First-principles data

Compound  Case  Method  Remark  Result
amorphous InZnO_x (In/Zn = 1/1)  Zn atom (bonded to 4 O; 3.94 Å from the defect) at interstitial H (charge +1; as a hydroxyl; nearest metals Zn at 2.5 Å, Zn at 2.6 Å, Zn at 2.6 Å, Zn at 2.7 Å and Zn at 2.7 Å)  DFT-r2SCAN  such values missed their lab check; a learned potential made the glass; the structure isn't a minimum in HSE06; includes a lasting rearrangement of the glass  ⁶⁷Zn quadrupole coupling constant (C_Q) 14.0 MHz; quadrupole asymmetry parameter η 0.82
amorphous form of InGaZnO4  Zn atom (bonded to 5 O; 3.85 Å from the defect) at interstitial H (charge -1; as H on metal; nearest metals Zn at 1.8 Å, In at 2.0 Å, Ga at 2.8 Å, Ga at 3.1 Å and In at 3.2 Å)  HSE06 on r2SCAN geometries  such values missed their lab check; a learned potential made the glass; usually not the lowest form at this charge  ⁶⁷Zn quadrupole coupling constant (C_Q) 23.3 MHz